## Al2InAs3 in Pmn21, (100) slab, slab thickness = 6.2 Å
MS0 results
remark: doubtful: it includes the strain energy of another functional's geometry
E_surf: 0.79 J/m²

## Ni6Cu3Sn2Sb in P-3m1, (10-10) surface, 7.2 Å film
optPBE-vdW results
remark: doubtful: it includes the strain energy of another functional's geometry
E_surf: 1.29 J/m²

## Ta2ZrSi2 in P4/mbm, (101) slab, slab thickness = 9.3 Å
r2SCAN+D3(BJ)-ATM+SOC results
remark: doubtful: it includes the strain energy of another functional's geometry
E_surf: 2.95 J/m²

## double perovskite WCuSr2O6, (100) slab, slab thickness = 5.4 Å
PBEsol results
E_surf: 0.80 J/m²

## Ru4Zr5Hf in P4/mmm, (110) slab, slab thickness = 4.6 Å
HSE06 results
remark: doubtful: it includes the strain energy of another functional's geometry
E_surf: 1.99 J/m²

## Ag2RaSiSe4 in I222, (001) slab, slab thickness = 4.2 Å
r2SCAN results
E_surf: 0.35 J/m²

## Ga2Sc2La in I4/mmm, (100) slab, slab thickness = 8.8 Å
PET-OMAD-S (machine-learned potential) results
E_surf: 1.00 J/m²

## Cu4Ag3 in R-3m, (11-20) slab, slab thickness = 5.5 Å
WC results
remark: doubtful: it includes the strain energy of another functional's geometry
E_surf: 1.56 J/m²

## NiSr2O3Cl in P4/nmm, (100) slab, slab thickness = 3.8 Å
LDA results
remark: doubtful: it includes the strain energy of another functional's geometry
E_surf: 1.01 J/m²

## GaIn4P3As2 in Imm2, (100) slab, slab thickness = 4.1 Å
r2SCAN results
E_surf: 0.53 J/m²

## Hf5PtZn4 in P4/mmm, (101) surface, 12.9 Å film
PBEsol results
E_surf: 2.03 J/m²

## AuPt2Ru in R-3m, (11-20) slab, slab thickness = 8.3 Å
PBEsol results
E_surf: 2.24 J/m²

## NiBa2P in R3m, (11-20) slab, slab thickness = 8.2 Å
mBEEF results
remark: doubtful: it includes the strain energy of another functional's geometry
E_surf: 0.39 J/m²

## InRh2Ba in R-3m, (11-20) slab, slab thickness = 9.2 Å
r2SCAN results
E_surf: 0.99 J/m²

## GaAgSc in P-62m, (10-10) slab, slab thickness = 19.2 Å
mBEEF results
remark: doubtful: it includes the strain energy of another functional's geometry
E_surf: 1.40 J/m²

## 2H-Au, (11-20) slab, slab thickness = 8.5 Å
EAM (force field) results
E_surf: 1.50 J/m²
expt.: Au (Fm-3m): mean surface energy = 1.39 J/m² (polycrystal)

## LaPtGe3 in I4mm, (100) surface, 6.7 Å film
TM results
remark: doubtful: it includes the strain energy of another functional's geometry
E_surf: 1.07 J/m²

## MoV3 in Fm-3m, (110) slab, slab thickness = 8.5 Å
MACE-MPA-0 (machine-learned potential) results
E_surf: 2.62 J/m²

## Sn3Pd4Mg2 in C2/m, (001) slab, slab thickness = 9.1 Å
HSE06 results
remark: doubtful: it includes the strain energy of another functional's geometry
E_surf: 0.94 J/m²

## monoclinic ScNa3F6, (001) slab, slab thickness = 12.2 Å
LDA results
remark: doubtful: it includes the strain energy of another functional's geometry
E_surf: 0.60 J/m²

## Mn3Cr2V4 in P-3m1, (10-10) slab, slab thickness = 13.9 Å
WC results
remark: doubtful: it includes the strain energy of another functional's geometry
E_surf: 3.77 J/m²

## CuNiRhTa in I-4m2, (100) slab, slab thickness = 7.6 Å
LDA results
remark: doubtful: it includes the strain energy of another functional's geometry
E_surf: 2.94 J/m²

## Ga2Ag5Ba in Immm, (010) slab, slab thickness = 3.8 Å
HSE06 results
remark: doubtful: it includes the strain energy of another functional's geometry
E_surf: 0.72 J/m²

## Ni2MnW in I4/mmm, (100) slab, slab thickness = 5.3 Å
r2SCAN results
remark: doubtful: it includes the strain energy of another functional's geometry
E_surf: 2.48 J/m²